Formula  Space group  Functional  Lowest photon energy with direct absorption coefficient α_dir ≥ 1 μm⁻¹ [eV]  Computed absorption threshold measured from the band-gap energy [eV]  Lowest photon energy with direct absorption coefficient α_dir ≥ 10 μm⁻¹ [eV]  Optical absorption coefficient for vertical transitions at a wavelength of 589 nm [per μm]  Maximum theoretical PV efficiency for a 0.5-micrometer-thick absorber (direct absorption only) [%]
Rb2YP2S7  C2  r2SCAN+rVV10 shifted to the HSE06 gap  3.59  0.34  4.37  0.00  1.1
LiBaGaO3 (lithium barium gallium oxide)  Cmcm, orthorhombic  r2SCAN shifted to the HSE06 gap  5.52  0.63  5.96  0.00  0.0
BaMgNiF6  P-31c  r2SCAN+U shifted to the HSE06 gap  6.60  0.03  8.25  0.00  0.0
AgN3O4  Pbca  r2SCAN shifted to the HSE06 gap  3.56  0.10  3.85  0.00  1.0
C22H20F12HgN4P2  P-1, triclinic  r2SCAN+rVV10 shifted to the HSE06 gap  5.07  0.32  5.12  0.00  0.0
CuMoO4 (copper molybdenum oxide)  Cmcm, orthorhombic  r2SCAN shifted to the HSE06 gap  3.73  0.06  4.42  0.00  0.4
BaSeF6  R-3m, rhombohedral  r2SCAN shifted to the HSE06 gap  5.56  0.11  5.57  0.00  0.0
Ga2Al2GeO8  C2/m, monoclinic  r2SCAN shifted to the HSE06 gap  5.48  0.51  6.18  0.00  0.0
NaAuF4 (sodium gold fluoride)  I4/mcm, tetragonal  r2SCAN shifted to the HSE06 gap  4.60  0.36  6.37  0.00  0.0
Co2Nb2O7 (cobalt niobium oxide)  C2/m, monoclinic  r2SCAN+U shifted to the HSE06 gap  4.03  0.26  4.44  0.00  0.0
NaFeGe2O6  C2/c, monoclinic  r2SCAN+U shifted to the HSE06 gap  4.21  0.03  4.64  0.00  0.0
triclinic K2Mo4O13  -  r2SCAN shifted to the HSE06 gap  4.62  0.05  4.91  0.00  0.0
Rb(H2SeO3)(HSeO3)  P212121, orthorhombic  r2SCAN shifted to the HSE06 gap  5.71  0.08  5.75  0.00  0.0
RbSbB2O6  Cc  r2SCAN shifted to the HSE06 gap  5.49  0.62  6.12  0.00  0.0
RbK2PuO5 (rubidium potassium plutonium oxide)  Immm, orthorhombic  r2SCAN shifted to the HSE06 gap  3.43  0.15  3.56  0.00  1.7
Ag3NbI2F6  C2/m, monoclinic  r2SCAN shifted to the HSE06 gap  3.49  0.14  5.03  0.00  1.3